First-principles data

S4Se6Sn4Ti (P3m1), +2.25% (0001) biaxial strain, out-of-plane dimension fixed; rVV10; elastic strain energy: 9.982 meV atom⁻¹; average in-plane stress (tensile positive): 2.713 GPa